{"compound": "amorphous Al2O3 on amorphous InGaZnO4", "system": "added F atom (bonded to 1 Zn at 2.02 Å and 1 In at 2.12 Å with an angle of 100°; 6.0 Å into the amorphous InGaZnO4 from the interface) at an O vacancy with added F (charge +1; 6.0 Å into the amorphous InGaZnO4 from the interface) in a stack", "method": "HSE06 ΔSCF", "remark": "atoms' shifts narrowly missed their lab check; one small model of the interface; includes a wider rearrangement of the stack", "core-level F 1s binding energy (from the valence band maximum of amorphous InGaZnO4, calibrated to one measured line) [eV]": 682.44}
{"compound": "bare anatase TiO2(101)", "system": "F atom (bonded to Ti of the surface; F-surface Ti 1.95 Å) of reacted NF3 (split into NO (with O from the slab, with no bond to the surface) and 3 × F (on Ti)), coverage 0.86 per nm²", "method": "r2SCAN ΔSCF on r2SCAN+rVV10 geometries", "remark": "its lab check passed, but had no case like this; other products may be lower; less sure, as electrons probably drifted into a level that the hole pulls down", "core-level F 1s binding energy (from the vacuum level of the adsorbate-free surface, calibrated to one measured line) [eV]": 689.79}